Q: What does r²SCAN with HSE06 band edges give for a Nb-for-Zr substitution in Pb3ZrTi2O9 (Cm, No. 8) (remark: further charges may be stable)?
A: The donor level (1+/0) above Ev is 2.83 eV and the donor level (1+/0) below Ec is 0.55 eV.

Task: estimate the r²SCAN+rVV10 with HSE06 band edges result for the TiCoSb (100) [F-43m]/PtAs2 (100) [Pa-3] interface.
Answer: VBM of TiCoSb relative to PtAs2 -0.45 eV and CBM of TiCoSb relative to PtAs2 0.31 eV

Task: estimate the r2SCAN result for Lu2(CN2)3 (R-3c, No. 167) (at T = 300 K).
Answer: c-axis lattice thermal conductivity of a single 100 nm grain 4.9 W/m·K

Task: estimate the r²SCAN+rVV10 shifted to the HSE06 gap result for TlHg2TcCl8 (P-1, No. 2).
Answer: direct absorption coefficient at 589 nm 24 per μm